Within SevenNet-l3i5 (machine-learned potential), InGa6P2Sb5 [R3m] is found to have a lowest optical phonon frequency at Γ (imaginary shown as negative) of 21.35 1/cm.

c-boron monophosphide (uniaxially strained by -1.5% along [111]) was studied in DFT-r2SCAN, where its lowest optical phonon frequency at Γ (imaginary shown as negative) equals 822.3 1/cm.

Si2GeSn [P-4m2] (-1.2% biaxial strain in the (001) plane) was studied in PET-OMat-S (machine-learned potential), where its lowest optical phonon frequency at Γ (imaginary shown as negative) equals 77.00 1/cm.

trigonal ordered Hg0.5Zn0.5Se [P3m1] was studied in Stillinger-Weber (force field), where its lowest optical phonon frequency at Γ (imaginary shown as negative) equals 15.18 1/cm.

rhombohedral Hg2Zn5S6Te [R3m] was studied in DFT (LDA), where its lowest optical phonon frequency at Γ (imaginary shown as negative) equals 16.09 1/cm.

Within DFT-PBEsol, tetragonal Zr2Ga [I4/mcm] (same cell size and shape as Zr2Ni) is found to have a lowest optical phonon frequency at Γ (imaginary shown as negative) of 103.7 1/cm.

Within MACE-MPA-0 (machine-learned potential), hexagonal ordered Ru2Ge0.5Si0.5 [P-6m2] is found to have a lowest optical phonon frequency at Γ (imaginary shown as negative) of -93.27 1/cm.

MoSeTe [P-6m2] was studied in PET-OMat-S+D3(BJ) (machine-learned potential), where its lowest optical phonon frequency at Γ (imaginary shown as negative) equals 27.82 1/cm.

Within PET-OMat-S (machine-learned potential), rhombohedral In2AsAl2N5 [R3m] is found to have a lowest optical phonon frequency at Γ (imaginary shown as negative) of 59.48 1/cm.

Within r²SCAN+D3(BJ), trigonal Hf2ZrS6 [P-3m1] (uniaxially strained by +1.5% along [1-100]) is found to have a lowest optical phonon frequency at Γ (imaginary shown as negative) of 20.04 1/cm, a mean electronic dielectric constant ε_∞ of 7.612 and a polarization-averaged long-wavelength refractive index of 2.759.

In2PAs [P-4m2] (at 2 GPa) was studied in DFT (LDA), where its lowest optical phonon frequency at Γ (imaginary shown as negative) equals 52.74 1/cm.

sinoite (disilicon dinitride oxide) was studied in DFT-PBEsol, where its lowest optical phonon frequency at Γ (imaginary shown as negative) equals 177.8 1/cm.

monoclinic Nb3W3Co6Cu [Cm] was studied in PET-OMat-S (machine-learned potential), where its lowest optical phonon frequency at Γ (imaginary shown as negative) equals 83.84 1/cm.

cubic ordered In0.75Ga0.25As [P-43m] was studied in DFT-PBE (remark: doubtful), where its lowest optical phonon frequency at Γ (imaginary shown as negative) equals 53.03 1/cm.

zinc monoxide was studied in DFT-PBEsol, where its lowest optical phonon frequency at Γ (imaginary shown as negative) equals 94.81 1/cm.

Within DFT-PBE, hexagonal tungsten silicide [P6222] (biaxially strained by -1.2% in the (0001) plane) is found to have a lowest optical phonon frequency at Γ (imaginary shown as negative) of 153.4 1/cm.

orthorhombic ordered GaAs0.75P0.25 [Pmm2] was studied in CHGNet 0.3.0 (machine-learned potential), where its lowest optical phonon frequency at Γ (imaginary shown as negative) equals 38.60 1/cm.

Within MACE-MPA-0 (machine-learned potential), trigonal InGa4AlN6 [P3m1] is found to have a lowest optical phonon frequency at Γ (imaginary shown as negative) of 63.38 1/cm.

rhombohedral YSc3P4 [R-3m] was studied in PET-OMAD-S (machine-learned potential), where its lowest optical phonon frequency at Γ (imaginary shown as negative) equals 111.5 1/cm.

orthorhombic Hf2ZrTiO8 [Cmmm] (biaxially strained by +2.4% in the (010) plane) was studied in DFT-PBEsol, where its lowest optical phonon frequency at Γ (imaginary shown as negative) equals -97.84 1/cm, its mean electronic dielectric constant ε_∞ equals 5.579 and its polarization-averaged long-wavelength refractive index equals 2.362.

rhombohedral magnesium metastannate [R3c] (uniaxially strained by -1% along [0001]) was studied in rigid-ion Morse (force field), where its lowest optical phonon frequency at Γ (imaginary shown as negative) equals 187.6 1/cm.

Within DFT-r2SCAN, orthorhombic SnSi2Ge3 [Imm2] (uniaxially strained by -0.5% along [001]) is found to have a lowest optical phonon frequency at Γ (imaginary shown as negative) of 73.18 1/cm.

rhombohedral LiLaBr4 [R-3m] was studied in vdW-DF-C09, where its lowest optical phonon frequency at Γ (imaginary shown as negative) equals -50.54 1/cm.

monoclinic RuCo [C2/m] was studied in MACE-MPA-0 (machine-learned potential), where its lowest optical phonon frequency at Γ (imaginary shown as negative) equals 131.1 1/cm.

double perovskite barium yttrium niobate (+3.6% [110]/[001] shear strain) was studied in DFT-PBEsol, where its lowest optical phonon frequency at Γ (imaginary shown as negative) equals -106.8 1/cm.

hexagonal ScNbN2Br2 [P-6m2] was studied in MACE-MPA-0 (machine-learned potential), where its lowest optical phonon frequency at Γ (imaginary shown as negative) equals 30.65 1/cm.

Within PET-OMat-S (machine-learned potential), tetragonal Zr2Fe is found to have a lowest optical phonon frequency at Γ (imaginary shown as negative) of 82.93 1/cm.

rhombohedral MgCoO2 [R-3m] was studied in PET-OMat-S (machine-learned potential), where its lowest optical phonon frequency at Γ (imaginary shown as negative) equals 219.2 1/cm.

HfTaC2 [P4/mmm] was studied in DFT-PBE, where its lowest optical phonon frequency at Γ (imaginary shown as negative) equals 159.4 1/cm.

orthorhombic SnGe2O6 [C222] was studied in MACE-MPA-0 (machine-learned potential), where its lowest optical phonon frequency at Γ (imaginary shown as negative) equals -99.36 1/cm.

Within PET-OMat-S+D3(BJ) (machine-learned potential), BiSbSe3 [C2/m] is found to have a lowest optical phonon frequency at Γ (imaginary shown as negative) of 45.57 1/cm.

A 2D sheet of cadmium dichloride was studied in DFT-PBE, where its lowest optical phonon frequency at Γ (imaginary shown as negative) equals 115.3 1/cm.